[r2SCAN+rVV10] initially bare (100) surface of ZrN after replacing 4.8 N per nm² with 2 O each, lateral cell area of 0.84 nm² (remark: a rebuilt layer, which a real surface needn't reach): E_vac − EF = 3.37 eV, ΔΦ relative to the unmodified surface = 1.08 eV
[r2SCAN+rVV10] α-cristobalite SiO₂(101) slab bearing 4.9 single silanols (≡Si-OH) per square nanometer of surface, loss peak (mostly the O-H stretch of weakly hydrogen-bonded OH bonded to Si; the higher in wavenumber of 2 such) in the infrared difference spectrum (after less before, reacting groups only, field normal to the surface, 20 cm-1 line width) of the step Mo(CO)6 → Mo(CO)5* + CO, lateral cell size 1.6 nm² (remark: such values missed their lab check in r2SCAN+rVV10; the product may have lower forms): wave number (harmonic) = 3773 cm^-1
[r²SCAN] amorphous InZnO_x (In/Zn = 1/1), O atom (bonded to 2 In and 2 Zn; 3.65 Å from the defect) at interstitial H (charge +1; as a hydroxyl; nearest metals Zn at 2.5 Å, Zn at 2.5 Å, In at 2.6 Å, Zn at 2.9 Å and Zn at 2.9 Å) (remark: not checked against measurements; a learned potential made the glass; without the cell's charged background, about 0.2 eV higher per unit of positive charge; with the core hole its sign may differ): ΔEB(O 1s, initial state) with respect to the pristine-film O average = -0.02 eV, initial-state O 1s core-level binding energy shift relative to the same atom in the defect-free structure = 0.07 eV
[r²SCAN] F migration along the coincidence-lattice interface of Cu(111) with Si-terminated 3C-SiC(111), 13:9 supercell match, relative rotation 13.9°, with the strain (-1.4% and -1.4%) applied to SiC (remark: this method missed its lab check; an idealized interface): migration energy of the F–vacancy pair on Cu sites along [1̄01] = 2.93 eV, migration energy of the F–vacancy pair on Cu sites along [12̄1] = 2.93 eV, interstitial F Em ∥ [1̄01] = 1.64 eV, interstitial F Em ∥ [12̄1] = 1.64 eV
[harmonic transition-state theory on r2SCAN+rVV10//rev-vdW-DF2] the reaction Hf(CH3O)(CH3)* → Hf(CH3O)* + CH3* on Hf/N-terminated HfN(100) (remark: the same calculation in rev-vdW-DF2 missed its lab check on barriers): log10(kf/s⁻¹) at 200 °C = -3.6, log10(kf/s⁻¹) at 300 °C = -0.7, log10(kf/s⁻¹) at 400 °C = 1.4, log10(k_rev/s⁻¹) at 300 °C, per site at unit coverages = 6.3
[LAK on r2SCAN geometries] a-In–Ga–Zn–O with cation ratio In:Ga:Zn = 1:3:6, In atom (bonded to 5 O; to 6 O without the defect; 2.59 Å from the defect) at an O vacancy holding two H (charge +2; as one H on metal and a hydroxyl; the missing O was bonded to 3 In and 1 Zn; nearest metals In at 2.2 Å, In at 2.4 Å, Zn at 2.5 Å, In at 3.1 Å and In at 3.2 Å) (remark: such values missed their lab check, which had only other elements; a learned potential made the glass): indium-115 quadrupolar coupling C_Q = 254 MHz
[PBEsol on r2SCAN geometries] WSi2 (I4/mmm), interstitial Rh (remark: not checked against measurements; may not be converged with the cell's size): dissolution energy of Rh, referenced to bulk Rh = 3.83 eV
[r2SCAN ΔSCF on r2SCAN+rVV10 geometries] rutile SnO₂(110) hydroxylated to 4.7 terminal OH and 4.7 bridging OH per nm², surface O atom (bonded to 2 Sn, and to Ga of the adsorbate; 0.7 Å below the adsorbate-free surface's top heavy atom; one of 2 alike) beside the adsorbed product of the step O-H* + O-GaEt2* → (O)2GaEt* + C2H6 (earlier: GaEt3 binds at O-H and loses Et as C2H6), adsorbed at an areal density of 0.78/nm² (remark: its lab check passed, but had no case like this; the product may have lower forms): O 1s core-level binding energy (CLBE, from the surface's pre-adsorption vacuum level, aligned to one measured peak) = 535.35 eV, ΔBE(O 1s) vs. the substrate peak = -0.65 eV, initial-state term of ΔEB(O 1s) relative to the substrate line = -0.65 eV, final-state component of the O 1s CLS (referenced to the substrate line) = 0.00 eV
[B2GP-PLYP-D3(BJ)//ωB97X-D3(BJ)] gas-phase dissociative ionization e⁻ + MnCp(CO)2(NCMe) → MnCp(CO)(NCMe) + CO⁺ + 2 e⁻, NCMe: acetonitrile (remark: not checked against measurements; the double hybrid and the other functionals disagree; a ground state's spin is unsure; spin-contaminated): thermochemical reaction threshold ΔE(0 K) = 17.11 eV
[rev-vdW-DF2] single Ru adatom on bare rutile TiO2(110) (remark: the same calculation in r2SCAN+rVV10 missed its lab check on barriers; the adatom is metastable, as it's lower once it enters or rearranges the surface; assumes that the spin changes freely along the path; depends on the slab's thickness): lowest hopping diffusion barrier = 0.287 eV
[RPBE//rev-vdW-DF2] AlH(CH₃)F on Al/Ru-terminated RuAl(110) (remark: the same calculation in rev-vdW-DF2 missed its lab check on binding energies; some starts fell apart, so it may be short-lived): adsorption free energy in the harmonic approximation at 200 °C and 10 Pa = -0.76 eV, adsorption free energy in the harmonic approximation at 300 °C and 10 Pa = -0.49 eV, adsorption free energy in the harmonic approximation at 400 °C and 10 Pa = -0.23 eV
[optB88-vdW//rev-vdW-DF2] Ir(acac)3* → Ir(CH₃C(O)CC(CH₃)O)(acac)2* + H* step on iridium (111) bearing 3.7 adsorbed CH₃ per nm², 1.61 nm² cell, acac: acetylacetonate (remark: the same calculation in rev-vdW-DF2 missed its lab check on clean surfaces' barriers): barrier height from the adsorbed reactant to the transition state = 0.50 eV, change in transition-state energy from the clean surface, with both energies relative to the gas = 0.61 eV
[RPBE on rescaled r2SCAN geometries] purple plague (AuAl₂) (Fm3̄m, cubic), isolated [100] wire in vacuum, 1.17 nm in diameter,, 36 atoms per unit cell, composition Al₂₄Au₁₂ (remark: this method missed its lab check on elements' work functions; partly reconstructed from the ideal cut): electron work function = 4.34 eV
[transition-state theory with Eckart tunneling on ωB97M-V//ωB97X-D3(BJ)] the gas-phase silylation SiH2I2 + SiH2Cl2 → SiHCl2SiHI2 + H2 (remark: not checked against measurements): log10 of the bimolecular rate constant in cm³/(molecule·s) at 100 °C (high-pressure limit) = -51.7, log10 of the bimolecular rate constant in cm³/(molecule·s) at 200 °C (high-pressure limit) = -44.0, log10 of the bimolecular rate constant in cm³/(molecule·s) at 300 °C (high-pressure limit) = -38.9, log10 of the bimolecular rate constant in cm³/(molecule·s) at 400 °C (high-pressure limit) = -35.3
[PBEsol ΔSCF on r2SCAN+rVV10 geometries] hydroxylated (1̄11) face of monoclinic-phase HfO₂ bearing 2.3 terminal and 2.3 bridging OH groups per square nanometer, O atom (bonded to C; O-C 1.15 Å) of intact adsorbed Cr(CO)6, adsorbed at an areal density of 0.76/nm² (remark: not checked against measurements; a bond of the surface opens): O 1s binding energy shift relative to O bonded to C in gas-phase Cr(CO)₆ = -1.91 eV
[transition-state theory on rev-vdW-DF2//r2SCAN+rVV10] Ge(111) surface with each topmost Ge atom bonded to one H atom, etch step (*Ge)2GeF2 + H2O(g) → (*Ge)GeF2(OH) + *GeH (H2O breaking the Ge-Ge back bond; once the site has reacted with 1 HF), periodic slab with a lateral area of 1.25 nm² (remark: r2SCAN+rVV10 missed its lab check on barriers): log10 of the reaction rate per free site in s⁻¹ from the gas phase at 1 Torr and 25 °C = -15.5, log10 of the reaction rate per free site in s⁻¹ from the gas phase at 1 Torr and 250 °C = -7.9, log10 of the reaction rate per free site in s⁻¹ from the gas phase at 1 Torr and 600 °C = -3.7, log10 of the rate constant in s⁻¹ for reaction from the adsorbed state at 25 °C = -9.9, log10 of the rate constant in s⁻¹ for reaction from the adsorbed state at 250 °C = -0.8
[PBEsol ΔSCF on HSE06 geometries] SiO₂ film on the Si(001) substrate in model 3, O atom (bonded to 2 Si at 1.62 to 1.64 Å with an angle of 146°; 4.3 Å from the defect's centre; 0.5 Å into the amorphous SiO2 from the interface) at a Si vacancy with added 2 H (charge -1; spin moment 1 μB; 3.4 Å into the Si from the interface) in a stack (remark: atoms' shifts narrowly missed their lab check; one small model of the interface): O 1s core-level shift in the initial-state approximation, with respect to the same atom in the absence of the defect = -0.29 eV, core-hole screening contribution to the O 1s shift with respect to the same atom in the absence of the defect = 0.00 eV
[r²SCAN] diniobium nitride (Nb₂N) (P3̄1m, trigonal), zinc diffusion via vacancies, substituting for Nb, as a complex with a vacant Nb site (remark: this method missed its lab check): activation energy for diffusion with a frozen-in vacancy concentration = 2.93 eV
[r2SCAN ΔSCF on r2SCAN+rVV10 geometries] bare TiN(100), F atom (bonded to C, and to Ti of the surface; one of 2 alike) of intact adsorbed CH2F2, coverage 0.86 per nm² (remark: its lab check passed, but had no case like this; the hole is probably overscreened in this small cell): F 1s binding energy (referenced to the Fermi level, calibrated to one measured line) = 689.05 eV
[HSE06 on r2SCAN geometries] amorphous InZnO_x (In/Zn = 2/1), O atom (bonded to 3 In and 1 Zn; 3.66 Å from the defect) at an O vacancy holding two H (charge 0; as two H on metals; the missing O was bonded to 1 In and 2 Zn; nearest metals Zn at 2.0 Å, In at 2.1 Å, Zn at 2.3 Å, In at 3.4 Å and In at 3.4 Å) (remark: such values missed their lab check; a learned potential made the glass): nuclear quadrupole coupling constant C_Q of ¹⁷O = 3.14 MHz
[HSE06] w-aluminum nitride, Li(Al)–S(N), charge +2, spin 3/2, about C3v symmetry, nucleus: N with 3 Al at 1.90 to 1.94 Å and 1 Li at 2.05 Å, with the most spin, mean of 3 alike (remark: the ground state is unsure): principal component of A(¹⁴N) with the smallest absolute value = -4.44 MHz, intermediate-magnitude principal value of the ¹⁴N hyperfine tensor = -4.54 MHz, largest-magnitude principal component of the nitrogen-14 hyperfine interaction = 31.1 MHz, core spin-polarisation contribution to the ¹⁴N Fermi contact term = -11.8 MHz
[HSE06 ΔSCF on r2SCAN+rVV10 geometries] clean α-Al₂O₃(0001), C atom (bonded to 2 H, and to O and Al of the surface) of intact adsorbed CH2, adsorbed at an areal density of 0.73/nm² (remark: not checked against measurements): C 1s binding energy shift relative to C bonded to 4 H in gas-phase CH₄ = -1.04 eV
[HSE06] cubic cadmium telluride, As(Te) center, spin state with total moment 1 μB for defect charge 0 and 0 μB for defect charge -1 (remark: one charge is never the lowest (negative U); from an extrapolated curve; such barriers missed their lab check, and real ones can be far lower): Marcus barrier for electron capture in charge state 0 = 2.38 eV, classical barrier for hole capture at charge state -1 (configuration-coordinate diagram) = 0.00 eV, Marcus hole-capture barrier, q = -1 = 0.00 eV
[CCSD(T)//ωB97X-D3(BJ)] gas-phase dissociative ionization e⁻ + ReO2(NMe2) → ReO2 + NMe2⁺ (rearranged) + 2 e⁻ (remark: not checked against measurements; some of this molecule's thresholds have a large triples correction): thermochemical reaction threshold ΔE(0 K) = 10.27 eV